A C atom (in C6H10; bonded to 2 C, and to O of the surface) of reacted 3-hexyne (inserted into a surface Si-O bond) on dehydrated amorphous SiO₂ with strained, exposed Si sites and 1.4 free OH/nm² (areal coverage of 0.69 per square nanometer) was studied in HSE06 ΔSCF on r2SCAN+rVV10 geometries (remark: its lab check passed, but had no case like this; one small patch, and a learned potential made the glass; the surface is metastable, as it has a lower form; other products may be lower), where its core-level C 1s binding energy (from the vacuum level of the adsorbate-free surface, calibrated to one measured line) equals 292.04 eV.